{"formula": "reconstructed bare monoclinic HfO2(001) with O then replaced by 2 F at 8.5 per nm²", "case": "recoil ejection of F from the surface, 16.88 eV primary knock-on atom F, 2.54 Å deeper than the outermost atom, 3 F–Hf bonds to the slab, directed along the normal toward vacuum, 1.06 nm² cell, 0 K, one simulation", "xc": "r2SCAN molecular dynamics", "magnetisation integrated within the F's atomic spheres at t = 4.15 fs [μB]": 0.00, "magnetisation integrated within the F's atomic spheres at t = 8.45 fs [μB]": 0.00, "magnetisation integrated within the F's atomic spheres at t = 12.41 fs [μB]": 0.00, "magnetisation integrated within the F's atomic spheres at t = 18.17 fs [μB]": 0.00, "magnetisation integrated within the F's atomic spheres at t = 26.01 fs [μB]": 0.00, "magnetisation integrated within the F's atomic spheres at t = 34.91 fs [μB]": 0.00}